Relaxed structures from a DFT study of the reaction Rh(C2H4)2(acac)* → Rh(C2H4)2* + acac* on Rh(111) precovered with 10.2 Si per nm²

They can include metastable forms and reference structures, such as a clean host or a free molecule. Learned potentials proposed many of the starting structures, and made any amorphous part.

A slab (Rh100Si16), relaxed in rev-vdW-DF2 with the first 50 atoms held:
116
Lattice="13.4753 0 0 -6.7377 11.67 0 0 0 25" pbc="T T F"
Rh 0 1.556 6
Rh 2.695 1.556 6
Rh 5.39 1.556 6
Rh 8.085 1.556 6
Rh 10.78 1.556 6
Rh -1.347 3.89 6
Rh 1.348 3.89 6
Rh 4.043 3.89 6
Rh 6.738 3.89 6
Rh 9.433 3.89 6
Rh -2.695 6.224 6
Rh 0 6.224 6
Rh 2.695 6.224 6
Rh 5.39 6.224 6
Rh 8.085 6.224 6
Rh -4.043 8.558 6
Rh -1.347 8.558 6
Rh 1.348 8.558 6
Rh 4.043 8.558 6
Rh 6.738 8.558 6
Rh -5.39 10.892 6
Rh -2.695 10.892 6
Rh 0 10.892 6
Rh 2.695 10.892 6
Rh 5.39 10.892 6
Rh 1.348 0.778 8.2
Rh 4.043 0.778 8.2
Rh 6.738 0.778 8.2
Rh 9.433 0.778 8.2
Rh 12.128 0.778 8.2
Rh 0 3.112 8.2
Rh 2.695 3.112 8.2
Rh 5.39 3.112 8.2
Rh 8.085 3.112 8.2
Rh 10.78 3.112 8.2
Rh -1.347 5.446 8.2
Rh 1.348 5.446 8.2
Rh 4.043 5.446 8.2
Rh 6.738 5.446 8.2
Rh 9.433 5.446 8.2
Rh -2.695 7.78 8.2
Rh 0 7.78 8.2
Rh 2.695 7.78 8.2
Rh 5.39 7.78 8.2
Rh 8.085 7.78 8.2
Rh -4.043 10.114 8.2
Rh -1.347 10.114 8.2
Rh 1.348 10.114 8.2
Rh 4.043 10.114 8.2
Rh 6.738 10.114 8.2
Rh 4.043 2.33 10.342
Rh 8.07 4.662 10.346
Rh 0.003 0.004 10.366
Rh 2.691 0.002 10.364
Rh 5.386 0.001 10.367
Rh 8.084 0 10.353
Rh 1.346 2.322 10.353
Rh 6.748 2.325 10.369
Rh 9.435 2.332 10.362
Rh 12.125 2.331 10.367
Rh -2.692 4.663 10.359
Rh 0.009 4.676 10.368
Rh 2.701 4.672 10.386
Rh 5.388 4.655 10.357
Rh -1.356 7.009 10.364
Rh 1.347 7.013 10.363
Rh 4.047 7.009 10.368
Rh 6.742 7.01 10.368
Rh 9.425 7.01 10.374
Rh -5.394 9.345 10.363
Rh -2.694 9.341 10.36
Rh 0.007 9.345 10.355
Rh 2.688 9.345 10.354
Rh 5.387 9.341 10.358
Rh 4.05 11.668 10.361
Rh 8.097 1.533 12.585
Rh -0.02 1.578 12.616
Rh 2.713 1.589 12.604
Rh 5.363 1.584 12.629
Rh -1.376 3.896 12.636
Rh 1.334 3.902 12.645
Rh 4.055 3.887 12.605
Rh 9.423 3.897 12.582
Rh -2.688 6.238 12.625
Rh 0.004 6.219 12.633
Rh 5.363 6.22 12.604
Rh 8.073 6.219 12.635
Rh -1.365 8.561 12.622
Rh 4.046 8.556 12.619
Rh -2.707 10.883 12.625
Rh 0.009 10.915 12.614
Rh 2.677 10.912 12.621
Rh 5.385 10.882 12.615
Rh 10.762 1.581 12.695
Rh 6.717 3.905 12.67
Rh 2.678 6.225 12.662
Rh 6.728 8.547 12.671
Rh -4.056 8.55 12.658
Rh 1.341 8.554 12.656
Rh -5.398 10.86 12.667
Si 2.736 0.038 14.443
Si 13.42 0.01 14.444
Si 6.833 2.239 14.406
Si 1.354 2.361 14.433
Si 8.146 4.669 14.447
Si 4.107 5.337 14.442
Si 5.395 0.019 14.476
Si 10.674 3.186 14.473
Si 1.342 5.437 14.483
Si -1.367 5.461 14.489
Si 8.076 7.718 14.483
Si -2.636 7.806 14.482
Si 5.288 7.757 14.473
Si 2.743 9.335 14.459
Si -0.057 9.365 14.454
Si 4.013 11.661 14.47
